Relaxed structures from a DFT study of Ge on In's site at the P core of the 90° Shockley partial in InP (F-43m)

They can include metastable forms and reference structures, such as a clean host or a free molecule. Learned potentials proposed many of the starting structures, and made any amorphous part.

The defect in the dipole's cell (GeIn287P288, charge -1), relaxed in r2SCAN:
576
Lattice="20.4103 -20.5032 0.021 22.9027 20.5032 -0.0398 0 0 16.707" pbc="T T T"
P 21.22 -17.525 0.03
In 23.615 -16.663 0.026
P 16.266 -14.126 0.033
P 23.508 -14.104 0.013
In 18.683 -13.259 0.026
P 11.419 -10.685 0.038
P 18.668 -10.692 0.015
In 13.842 -9.811 0.014
In 21.082 -9.832 0.006
In 30.676 -6.47 -0.001
In 8.952 -6.373 0.028
P 8.852 -3.817 0.028
In 3.962 -2.98 0.024
P 39.674 -0.434 -0.005
In 1.125 0.425 0.026
In 8.192 0.403 0.044
In 39.249 3.803 0.015
P 17.442 6.449 -0.007
P 24.6 6.419 -0.017
P 31.883 6.358 0.034
In 34.316 7.226 0.018
In 19.83 7.292 -0.017
In 27.025 7.259 -0.009
P 19.838 9.845 -0.005
P 27.054 9.823 -0.005
In 15.039 10.634 0.016
In 22.237 10.696 -0.011
In 29.475 10.679 0.013
P 29.44 13.243 -0.003
P 22.181 13.252 -0.007
In 17.347 14.088 0.045
In 24.587 14.105 -0.009
P 24.451 16.659 -0.017
In 39.989 -2.967 0.066
P 3.547 -0.442 0.086
In 37.188 0.276 0.071
P 36.844 2.864 0.05
In 31.879 3.775 0.084
P 14.99 13.181 0.056
P 37.569 -3.833 0.183
In 33.089 -3.004 0.153
In 14.544 0.595 0.192
P 33.677 -0.627 0.536
In 12.058 0.595 1.466
P 12.753 -3.725 1.935
In 12.672 -6.305 2.039
P 29.955 -0.495 1.992
P 22.949 -0.426 2.04
In 25.4 0.438 1.961
P 11.428 3.039 2.015
P 25.712 2.988 2.042
In 28.174 3.807 2.044
In 6.761 3.901 2.04
In 13.789 3.943 2.042
In 9.075 7.295 2.026
P 17.625 -17.517 2.126
In 20.03 -16.655 2.12
P 19.912 -14.1 2.109
P 27.093 -14.054 2.068
In 15.025 -13.287 2.123
In 22.317 -13.246 2.1
P 15.036 -10.701 2.108
P 22.283 -10.688 2.091
P 29.469 -10.663 2.065
In 31.881 -9.864 2.073
In 10.217 -9.775 2.128
In 17.46 -9.832 2.104
In 24.682 -9.825 2.085
P 17.516 -7.263 2.103
P 24.714 -7.27 2.078
P 31.887 -7.32 2.067
P 10.231 -7.185 2.115
In 19.942 -6.407 2.089
In 27.114 -6.425 2.068
P 27.214 -3.872 2.057
P 5.22 -3.817 2.125
P 20.1 -3.845 2.089
In 22.526 -2.966 2.064
In 29.607 -3.033 2.05
In 15.279 -2.932 2.057
P 15.905 -0.444 2.111
In 4.795 0.432 2.15
In 18.275 0.426 2.094
In 40.873 0.439 2.07
P 4.399 2.979 2.087
P 18.507 2.985 2.071
In 35.553 3.67 2.133
In 20.899 3.861 2.068
P 35.511 6.285 2.099
P 21.002 6.42 2.074
P 28.246 6.382 2.07
P 13.842 6.477 2.072
In 30.683 7.228 2.13
In 16.245 7.269 2.081
In 23.406 7.281 2.073
P 16.243 9.815 2.099
P 23.436 9.841 2.08
P 30.706 9.814 2.102
In 18.632 10.669 2.085
In 25.848 10.698 2.082
P 18.585 13.223 2.093
P 25.811 13.259 2.083
In 20.974 14.087 2.085
In 28.228 14.126 2.088
P 20.838 16.638 2.077
In 23.225 17.514 2.071
P 22.871 20.058 2.068
In 34.264 -6.442 2.18
Ge 36.536 -3 2.176
In 7.645 -2.918 2.154
P 36.157 -0.708 2.204
P 33.035 2.849 2.209
P 34.332 -3.873 2.276
P 7.247 -0.378 2.263
In 32.343 0.341 2.417
P 12.32 -0.422 3.856
In 28.805 0.43 4.033
P 30.731 -4.049 4.084
P 37.647 -3.855 4.094
In 26.092 -2.986 4.144
In 11.643 -2.888 4.094
P 26.42 -0.439 4.121
In 37.412 0.351 4.11
P 14.924 2.972 4.114
P 22.085 2.994 4.149
In 10.268 3.94 4.114
In 24.506 3.857 4.133
P 10.26 6.483 4.115
In 19.645 17.537 4.145
P 21.231 -17.518 4.21
In 23.631 -16.661 4.201
P 16.287 -14.11 4.205
P 23.513 -14.105 4.188
In 18.701 -13.249 4.197
In 25.907 -13.247 4.173
P 11.42 -10.692 4.209
P 18.679 -10.688 4.187
P 25.864 -10.693 4.169
In 28.262 -9.861 4.156
In 13.833 -9.778 4.184
In 21.091 -9.831 4.18
P 21.139 -7.272 4.173
P 28.267 -7.319 4.152
P 13.859 -7.191 4.16
In 30.679 -6.569 4.154
In 16.309 -6.37 4.186
In 23.543 -6.401 4.163
In 9.03 -6.242 4.205
P 16.43 -3.805 4.188
P 23.684 -3.845 4.156
P 9.065 -3.636 4.212
In 3.936 -2.989 4.204
In 18.897 -2.966 4.169
P 3.553 -0.445 4.193
P 19.356 -0.433 4.221
P 39.84 -0.427 4.222
In 1.148 0.434 4.183
In 14.716 0.398 4.189
In 21.784 0.441 4.153
P 29.353 2.946 4.165
P 36.896 2.9 4.189
P 7.878 3.105 4.15
In 17.311 3.834 4.151
In 39.293 3.829 4.173
P 31.883 6.325 4.235
P 17.408 6.394 4.167
P 24.615 6.421 4.153
In 34.312 7.218 4.18
In 12.656 7.294 4.158
In 19.801 7.259 4.163
In 27.037 7.278 4.151
P 12.643 9.834 4.16
P 19.824 9.817 4.172
P 27.079 9.849 4.165
In 15.046 10.635 4.189
In 22.222 10.68 4.169
In 29.503 10.73 4.178
P 15.016 13.177 4.228
P 22.173 13.237 4.175
P 29.507 13.313 4.171
In 17.377 14.069 4.164
In 24.576 14.095 4.17
P 24.433 16.649 4.167
In 31.866 3.729 4.294
In 33.02 -3.054 4.375
In 8.365 0.587 4.391
P 32.292 -0.591 5.001
In 10.85 0.588 5.657
P 30.226 -0.63 5.886
P 29.454 -10.677 6.25
In 27.125 -6.439 6.243
P 27.242 -3.888 6.222
P 20.1 -3.848 6.248
In 29.652 -3.124 6.165
In 22.522 -2.974 6.243
P 36.23 -0.463 6.204
P 22.925 -0.433 6.246
In 25.324 0.467 6.221
P 11.435 3.038 6.177
P 18.483 2.98 6.243
P 25.684 3.01 6.235
In 20.888 3.848 6.234
In 13.824 3.86 6.217
In 28.128 3.864 6.217
P 13.838 6.417 6.227
P 20.996 6.41 6.249
In 9.069 7.279 6.216
In 23.403 7.27 6.241
P 20.815 16.646 6.248
P 17.626 -17.507 6.315
In 20.035 -16.65 6.303
P 19.915 -14.093 6.29
P 27.086 -14.065 6.276
In 15.074 -13.231 6.287
In 22.322 -13.244 6.278
P 15.054 -10.661 6.27
P 22.286 -10.685 6.27
In 31.857 -9.868 6.273
In 10.218 -9.774 6.292
In 17.479 -9.818 6.273
In 24.686 -9.822 6.254
P 17.528 -7.257 6.26
P 24.72 -7.268 6.25
P 31.85 -7.329 6.272
P 10.23 -7.185 6.291
In 34.238 -6.504 6.337
In 19.951 -6.404 6.259
In 12.67 -6.305 6.272
P 5.197 -3.846 6.284
P 12.74 -3.72 6.276
In 36.509 -3.002 6.261
In 7.611 -2.925 6.279
In 15.246 -2.915 6.299
P 6.999 -0.436 6.325
In 4.632 0.424 6.319
In 18.116 0.433 6.296
In 40.969 0.461 6.3
P 4.385 2.982 6.277
In 35.677 3.815 6.284
In 6.758 3.887 6.267
P 28.23 6.423 6.251
P 35.565 6.385 6.269
In 16.23 7.256 6.254
In 30.669 7.258 6.29
P 16.238 9.807 6.274
P 23.43 9.831 6.256
P 30.7 9.835 6.272
In 18.625 10.676 6.253
In 25.843 10.683 6.253
P 18.579 13.235 6.254
P 25.799 13.243 6.257
In 20.972 14.095 6.263
In 28.215 14.105 6.253
In 23.215 17.517 6.256
P 22.959 20.073 6.278
P 34.199 -3.962 6.416
P 15.657 -0.377 6.413
P 33.241 2.931 6.399
In 33.896 0.447 6.728
P 10.578 -0.439 8.032
In 29.112 0.438 8.099
P 26.622 -0.426 8.215
In 25.9 -13.199 8.35
P 25.876 -10.65 8.346
In 28.281 -9.817 8.336
P 28.308 -7.264 8.336
P 13.893 -7.235 8.337
In 23.551 -6.395 8.339
P 30.797 -3.866 8.319
P 37.69 -3.911 8.348
P 16.481 -3.844 8.345
P 23.707 -3.835 8.324
In 18.925 -2.986 8.343
In 26.12 -2.958 8.295
In 11.268 -2.908 8.268
P 19.352 -0.45 8.336
In 37.379 0.397 8.276
In 21.75 0.45 8.316
P 7.935 2.979 8.332
P 22.065 2.999 8.331
P 29.393 2.979 8.273
P 15.004 3.107 8.328
In 10.294 3.892 8.277
In 17.378 3.906 8.336
In 24.484 3.872 8.32
P 10.256 6.44 8.297
P 24.595 6.427 8.339
P 17.441 6.451 8.342
In 12.657 7.248 8.315
In 19.828 7.301 8.338
In 27.018 7.27 8.344
P 12.649 9.79 8.321
P 19.83 9.855 8.349
In 22.232 10.697 8.346
P 24.446 16.657 8.347
P 21.232 -17.519 8.396
In 23.625 -16.655 8.385
P 16.284 -14.089 8.386
P 23.518 -14.095 8.369
In 18.704 -13.237 8.379
P 11.419 -10.678 8.386
P 18.678 -10.675 8.367
In 13.843 -9.806 8.364
In 21.093 -9.821 8.357
P 21.141 -7.26 8.351
In 8.951 -6.371 8.383
In 16.332 -6.399 8.354
In 30.709 -6.429 8.352
P 8.849 -3.816 8.384
In 3.96 -2.985 8.386
P 39.776 -0.447 8.358
In 1.174 0.435 8.434
In 8.19 0.402 8.399
P 36.893 2.935 8.384
In 31.879 3.777 8.421
In 39.302 3.854 8.367
P 31.884 6.36 8.378
In 34.313 7.237 8.356
P 27.049 9.832 8.35
In 15.04 10.634 8.364
In 29.471 10.686 8.361
P 15.005 13.18 8.408
P 29.437 13.248 8.351
P 22.177 13.254 8.356
In 17.386 14.047 8.353
In 24.584 14.103 8.35
In 19.641 17.503 8.355
P 3.581 -0.443 8.462
In 14.544 0.594 8.545
In 33.201 -3.078 8.584
P 33.945 -0.613 9.196
In 12.058 0.593 9.818
P 35.971 -0.612 10.169
P 12.752 -3.723 10.288
P 29.994 -0.494 10.265
In 25.377 0.447 10.307
P 27.084 -14.062 10.423
P 22.286 -10.684 10.444
P 29.447 -10.685 10.42
In 31.858 -9.907 10.424
In 24.684 -9.821 10.437
P 31.843 -7.372 10.42
P 24.719 -7.266 10.427
In 19.944 -6.405 10.441
In 27.119 -6.422 10.417
In 12.672 -6.303 10.393
P 27.223 -3.865 10.393
P 20.102 -3.843 10.439
In 22.529 -2.967 10.409
In 29.619 -3.038 10.394
In 15.279 -2.93 10.412
P 22.936 -0.424 10.389
P 4.397 2.974 10.448
P 11.428 3.037 10.367
P 18.505 2.988 10.426
P 25.705 2.994 10.391
In 28.163 3.82 10.391
In 6.759 3.894 10.396
In 13.789 3.94 10.394
In 20.895 3.869 10.425
P 35.507 6.309 10.441
P 20.997 6.43 10.432
P 28.243 6.391 10.42
P 13.842 6.474 10.423
In 9.066 7.277 10.379
In 16.245 7.267 10.432
In 23.402 7.287 10.431
P 16.243 9.812 10.448
P 23.429 9.847 10.441
P 30.704 9.826 10.448
In 18.627 10.683 10.446
In 25.843 10.7 10.441
P 25.805 13.261 10.445
In 20.961 14.093 10.447
In 28.225 14.124 10.446
In 23.214 17.511 10.439
P 22.856 20.059 10.445
P 17.632 -17.506 10.489
In 20.04 -16.648 10.483
P 19.915 -14.094 10.465
In 15.028 -13.273 10.474
In 22.32 -13.241 10.455
P 15.036 -10.691 10.461
In 10.219 -9.773 10.481
In 17.462 -9.827 10.457
P 17.517 -7.259 10.455
P 10.232 -7.184 10.468
In 34.223 -6.549 10.545
P 5.214 -3.82 10.488
In 36.514 -3.12 10.476
In 7.642 -2.921 10.513
P 15.904 -0.442 10.467
In 4.809 0.43 10.526
In 18.274 0.43 10.452
In 40.86 0.449 10.468
In 35.542 3.706 10.454
In 30.676 7.246 10.467
P 18.57 13.237 10.461
P 20.823 16.646 10.454
P 7.258 -0.38 10.625
P 33.02 2.886 10.562
P 34.172 -4.018 10.699
In 32.303 0.413 10.867
P 12.321 -0.422 12.21
In 28.807 0.422 12.325
In 11.645 -2.888 12.449
P 26.422 -0.439 12.447
P 23.504 -14.11 12.544
In 25.899 -13.256 12.529
P 18.674 -10.691 12.54
P 25.849 -10.704 12.524
In 28.246 -9.879 12.512
In 13.834 -9.776 12.541
In 21.087 -9.835 12.532
P 21.137 -7.275 12.524
P 28.239 -7.339 12.508
P 13.861 -7.189 12.514
In 30.652 -6.605 12.511
In 16.311 -6.369 12.54
In 23.541 -6.404 12.513
P 30.63 -4.087 12.465
P 16.433 -3.804 12.542
P 23.683 -3.848 12.5
In 18.901 -2.965 12.522
In 26.09 -2.988 12.483
P 39.563 -0.438 12.471
In 14.717 0.4 12.544
In 21.788 0.44 12.512
In 37.075 0.405 12.476
P 29.346 2.942 12.501
P 14.925 2.974 12.469
P 22.085 2.993 12.502
P 36.845 2.957 12.531
P 7.88 3.1 12.505
In 17.312 3.836 12.507
In 39.279 3.829 12.523
In 10.27 3.933 12.467
In 24.507 3.856 12.489
P 17.407 6.397 12.522
P 24.616 6.42 12.507
P 10.258 6.475 12.468
In 34.314 7.22 12.539
In 12.655 7.283 12.512
In 19.796 7.273 12.523
In 27.039 7.275 12.509
P 12.64 9.82 12.511
P 19.812 9.834 12.539
P 27.08 9.846 12.519
In 15.047 10.611 12.545
In 22.214 10.688 12.53
In 29.503 10.729 12.533
P 22.159 13.246 12.54
P 29.509 13.31 12.525
In 24.565 14.097 12.531
P 24.415 16.651 12.539
In 19.611 17.528 12.533
P 21.228 -17.523 12.571
In 23.627 -16.665 12.559
P 16.273 -14.111 12.557
In 18.692 -13.253 12.55
P 11.423 -10.691 12.563
In 9.032 -6.245 12.561
P 37.663 -3.872 12.63
P 9.067 -3.639 12.567
In 3.923 -2.993 12.567
P 3.539 -0.449 12.556
P 19.359 -0.432 12.577
In 1.13 0.428 12.556
In 31.834 3.792 12.634
P 31.871 6.367 12.577
P 15.02 13.145 12.59
In 17.372 14.078 12.557
In 32.922 -3.14 12.759
In 8.374 0.584 12.752
P 32.194 -0.655 13.267
In 10.856 0.587 14.015
P 30.158 -0.663 14.203
P 11.438 3.038 14.533
P 19.896 -14.11 14.642
P 27.081 -14.072 14.63
In 22.304 -13.257 14.633
In 15.064 -13.24 14.649
P 15.05 -10.669 14.625
P 22.272 -10.698 14.624
P 29.444 -10.691 14.603
In 31.848 -9.889 14.622
In 17.475 -9.823 14.628
In 24.671 -9.835 14.609
P 31.828 -7.356 14.626
P 17.528 -7.262 14.614
P 24.699 -7.281 14.605
P 10.233 -7.189 14.645
In 27.103 -6.456 14.6
In 19.951 -6.408 14.612
In 12.672 -6.306 14.627
P 20.104 -3.851 14.6
P 27.184 -3.904 14.583
P 5.2 -3.85 14.636
P 12.743 -3.72 14.629
In 29.587 -3.156 14.552
In 22.528 -2.977 14.594
In 7.613 -2.927 14.632
P 36.022 -0.451 14.597
P 22.945 -0.437 14.597
In 40.783 0.425 14.58
In 25.353 0.455 14.575
P 4.386 2.978 14.63
P 18.484 2.98 14.598
P 25.69 3.001 14.587
In 20.89 3.845 14.588
In 28.135 3.845 14.575
In 6.759 3.882 14.62
In 13.826 3.861 14.573
P 13.838 6.418 14.585
P 20.998 6.408 14.6
P 28.235 6.408 14.605
P 35.557 6.372 14.632
In 9.065 7.268 14.569
In 16.231 7.253 14.613
In 23.405 7.267 14.595
P 16.238 9.802 14.637
P 23.432 9.828 14.608
P 30.701 9.837 14.628
In 18.617 10.693 14.629
In 25.846 10.679 14.608
P 25.801 13.239 14.609
In 20.953 14.11 14.627
In 28.217 14.101 14.607
P 20.778 16.665 14.647
In 23.182 17.525 14.625
P 22.829 20.074 14.593
P 17.59 -17.523 14.658
In 20.007 -16.669 14.653
In 10.221 -9.779 14.65
In 34.216 -6.537 14.681
In 36.418 -2.974 14.699
In 15.249 -2.914 14.654
P 7 -0.438 14.679
In 4.634 0.421 14.671
In 18.12 0.433 14.652
P 33.179 2.984 14.712
In 35.63 3.795 14.67
In 30.668 7.261 14.656
P 18.558 13.257 14.658
P 34.142 -4.013 14.777
P 15.659 -0.376 14.768
In 33.588 0.477 15.042
P 10.58 -0.441 16.388
In 29.161 0.411 16.481
In 11.271 -2.909 16.621
P 26.647 -0.437 16.576
P 29.4 2.961 16.633
In 10.296 3.894 16.632
In 25.891 -13.211 16.703
P 25.863 -10.664 16.7
In 28.267 -9.839 16.69
P 21.133 -7.269 16.706
P 28.279 -7.292 16.692
P 13.894 -7.238 16.691
In 16.333 -6.401 16.707
In 23.542 -6.401 16.697
P 30.734 -3.932 16.687
P 16.485 -3.846 16.698
P 23.694 -3.84 16.686
In 18.93 -2.987 16.696
In 26.105 -2.961 16.67
P 19.363 -0.452 16.688
In 21.766 0.442 16.668
P 7.937 2.979 16.686
P 22.071 2.993 16.681
P 15.005 3.107 16.684
In 17.378 3.905 16.692
In 24.492 3.862 16.675
P 10.256 6.442 16.651
In 12.656 7.252 16.672
P 12.647 9.794 16.678
